{"compound": "α-KHF2", "space_group": "I4/mcm", "system": "(100) surface, 8.4 Å film", "method": "PET-MAD-S 1.6 (machine-learned potential)", "surface energy [J/m2]": 0.30}
{"compound": "Al2As2GaP", "space_group": "#156", "system": "(11-20) surface plane, d_slab = 5.9 Å", "method": "PBE", "surface energy [J/m2]": 0.77}
{"compound": "C2TaTi", "space_group": "#166", "system": "(11-20) surface plane, d_slab = 4.6 Å", "method": "WC", "remark": "doubtful: it includes the strain energy of another functional's geometry", "surface energy [J/m2]": 4.07}
{"compound": "C40 niobium disilicide", "space_group": "#181", "system": "(0001) surface plane, d_slab = 17.5 Å", "method": "PET-OMAD-S (machine-learned potential)", "surface energy [J/m2]": 2.13}
{"compound": "MoSi6W2", "space_group": "#69", "system": "(110) surface plane, d_slab = 5.9 Å", "method": "PBE", "surface energy [J/m2]": 2.38}
{"compound": "Au", "space_group": "Fm-3m", "system": "(111) surface, 9.6 Å film", "method": "CHGNet 0.3.0 (machine-learned potential)", "surface energy [J/m2]": 0.36, "measured": "Au (Fm-3m): mean surface energy = 1.35 J/m²"}
{"compound": "D03 triiron aluminide", "system": "(110) surface plane, d_slab = 6.1 Å", "method": "EAM (force field)", "surface energy [J/m2]": 1.48}
{"compound": "AlAs2Ga2Sb", "space_group": "#8", "system": "(010) surface plane, d_slab = 8.4 Å", "method": "LDA", "remark": "doubtful: it includes the strain energy of another functional's geometry", "surface energy [J/m2]": 0.75}